DFT results

* Al₀.₇₅Sc₀.₂₅N with 6.25% cation-site Si doping compensated by 2.08% cation-site vacancies in the layered-hexagonal (h-BN-type) phase, layers held planar, in-plane lattice fixed to that of wurtzite (0001) at -1% biaxial strain, one Al₃₂Sc₁₂Si₃N₄₈ special quasirandom structure: r²SCAN+rVV10 effective coordination number of Al 3.4, mean bond length of Al 1.826 Å, effective coordination number of Sc 4.2, mean bond length of Sc 2.023 Å, effective coordination number of Si 3.3, mean bond length of Si 1.686 Å